Crystal; Space group; System; Method; Remark; Result
Ba5Nb0.5Ta3.5O15; P-3m1; random alloy; HSE06; -; "computed fundamental gap including spin–orbit effects 4.35 eV; computed smallest direct gap 4.45 eV; computed band-gap bowing 0.68 eV; SOC-corrected bandgap bowing parameter 0.42 eV"
(0 2 1)-oriented MgNi2O5 surface; Cmcm; terminated by a half layer of Ni, with a half layer of Mg, a half layer of O, a half layer of O, a half layer of O, a half layer of O, a half layer of Mg, a half layer of Ni and O beneath; r²SCAN; -; mean in-plane tensile surface stress -0.1 N/m
Si; -; complex formed by a Si self-interstitial and a substitutional Au impurity (Si_i–Au_Si); HSE06; Au_Si–Si_i(0) has rearranged away from the named sites; "metastable (0/-) CTL above the VBM 0.93 eV; metastable (0/-) CTL below the CBM 0.21 eV"
β-MgSO4; -; Li atom occupying a Mg lattice site (LiMg), growth conditions giving the lowest defect formation energy; r2SCAN with HSE06 band edges; further charges may be stable; formation energy (EF = Eg/2) -0.91 eV
(2 0 1)-oriented C12H22CaO14 surface; C2; terminated by H (out of HO), with O, HO (out of H3O), H2C2, 2 H (out of H3O), HC2, O (out of HO) and O beneath; r2SCAN+rVV10; -; surface energy γ 0.41 J m⁻²
lanthanum silicide LaSi; Cmcm; (0 1 0) facet, La-terminated, with 2 Si beneath; r²SCAN; -; mean in-plane tensile surface stress 0.3 N/m
(0 1 0)-oriented Sc5SiO5 surface; C2/m; Sc5SiO5-terminated, with Sc5SiO5 beneath; r²SCAN; -; mean in-plane tensile surface stress 2.1 N/m
C22H14; P21; Al on C's site, site 2a at 0.45 0.62 0.85, in equilibrium with the phases into which the crystal would decompose; r2SCAN+rVV10 with HSE06 band edges; -; "defect formation energy at the valence band maximum (q = +1) 3.11 eV; defect formation energy at the valence band maximum (q = 0) 3.14 eV; defect formation energy at the valence band maximum (q = -1) 5.09 eV"
ScCu5Zn2; P4/mmm; -; r²SCAN; -; volume per atom 13.3 Å3/atom
Si0.933Ta0.067C; F-43m; substitutionally disordered alloy; HSE06; -; computed band gap 0.50 eV
SbS2; C2/m; -; r2SCAN+rVV10; -; "E_exf per unit area 30.3 meV/Å²; energy per atom required to isolate a layer from the bulk 136 meV atom⁻¹; ionization potential (IP) of the isolated layer 5.02 eV"
MgSiP2; Pna2_1; vacancy on the P sublattice (VP), Wyckoff position 4a (0.1, 0.15, 0.4); HSE06; further charges may be stable; "(3+/2+) CTL above the VBM 0.45 eV; (3+/2+) CTL below the CBM 2.10 eV; (2+/+) CTL above the VBM 0.53 eV; (2+/+) CTL below the CBM 2.02 eV; (+/0) CTL above the VBM 1.14 eV; (+/0) CTL below the CBM 1.40 eV"
Ruddlesden-Popper Sr2TiO4; I4/mmm; Nb on Ti's site; r2SCAN with HSE06 band edges; -; "(+/0) CTL above the VBM 3.52 eV; (+/0) CTL below the CBM 0.00 eV"
strontium platinum germanide SrPtGe; P2_13; (1 1 1) facet, Sr-terminated, with Ge beneath; r²SCAN; -; E_vac − EF 3.52 eV
ordered Hg0.25Cd0.75S; P-43m; In atom occupying a Cd lattice site (InCd), growth conditions giving the lowest defect formation energy; r2SCAN+rVV10 with HSE06 band edges; -; formation energy (EF = Eg/2) -0.32 eV
beta-Ga2O3; C2/m; complex formed by a vacancy on the Ga sublattice and a S atom occupying an O lattice site (VGa–SO); HSE06; "S_O–v_Ga(+5) may not be converged; S_O–v_Ga can rearrange into a lower defect; shallow levels aren't counted"; maximum stable defect charge q 5 e
SrCo2(AsO4)2; P-1; (001) surface, ending in Sr over 2 O; r2SCAN+U; -; "occupied surface-state level above the bulk VBM 0.16 eV; mean in-plane tensile surface stress 0.0 N/m"
SrPdSn3; I4mm; (101) surface, ending in Sr over Sn and Sn; r²SCAN; -; E_vac − EF 2.49 eV
triclinic Al11Mn4; -; Al–Mn antisite pair, charge: 0; r²SCAN; -; swap energy ΔE_swap for two nearby atoms 1.04 eV
aluminum oxide Al2O3; Pbcn; Mg atom occupying an Al lattice site (MgAl); r2SCAN with HSE06 band edges; further charges may be stable; "ZPL (e⁻ capture at q = 0) 5.79 eV; dFC (electron capture, initial charge state 0) 1.55 eV; ⟨ħω⟩ (e⁻ capture, initial q = 0) 76 meV; lower bound on the HR factor for electron capture at charge 0 20.3; classical ΔEb for nonradiative electron capture at charge 0 2.88 eV; peak emission energy Eem for electron capture at charge 0 (if radiative) 4.23 eV"
(1 0 0)-oriented half-Heusler NiTbSb surface; -; TbSb-terminated, with Ni beneath, from the bulk band edges; r²SCAN; 4f levels left out; electron affinity 3.04 eV
MgAl2S4; Pnma; Li on Mg's site; r2SCAN with HSE06 band edges; -; emission FWHM at room temperature for electron capture in charge state 0 0.50 eV
Bi2AsS2; C2/m; O atom occupying a S lattice site (OS), Wyckoff position 4i (0.33, 0, 0.42), at the chemical potential limit that most favours the defect; r2SCAN+rVV10 with HSE06 band edges; -; "defect formation energy at the valence band maximum (q = 0) 0.62 eV; defect formation energy at the valence band maximum (q = -1) 1.60 eV; defect formation energy at the valence band maximum (q = -2) 2.54 eV"
barium vanadium sulfide Ba2VS4; P2_1/m; (0 1 0) facet, terminated by a half layer of S, with Ba2VS2 and 2 S beneath, from the bulk band edges; r2SCAN+rVV10; -; electron affinity 4.11 eV